DFT results

crystal & space group & expt. & theory & remark & heat of formation [eV per atom] \\
\hline
Co3Ni & P-6m2 & - & RPA@PBEsol & doubtful: it includes the strain energy of another functional's geometry & 0.00 \\
Cs4CdZnSi2 & C2/m & - & revTPSS & doubtful: it includes the strain energy of another functional's geometry & 0.01 \\
TaS2 & P-6m2 & TaS2 (hexagonal): formation enthalpy = -354 kJ/mol (298 K) & LDA & doubtful: it includes the strain energy of another functional's geometry & -1.23 \\
In7PAs4Sb2 & R3m & - & PBEsol & - & -0.13 \\
CaTe2O5 & C2/c & - & PBEsol & - & -1.70 \\
Hf4Fe3Co & P4/mmm & - & PBEsol & - & -0.35 \\
LiLuNiGe & F-43m & - & PBEsol & - & -0.60 \\
ReMo3S7Se & P3m1 & - & r2SCAN & doubtful: it includes the strain energy of another functional's geometry & -0.80 \\
CuAu6In2 & C2/m & - & SevenNet-l3i5 (machine-learned potential) & - & -0.11 \\
Li2AgAsI6 & R-3 & - & LDA & doubtful: it includes the strain energy of another functional's geometry & -0.91 \\
Sr3SiSe & Imma & - & r2SCAN & - & -1.05 \\
TaReTe4 & Pmmn & - & PET-OMat-S (machine-learned potential) & doubtful: it includes the strain energy of another functional's geometry & -0.17 \\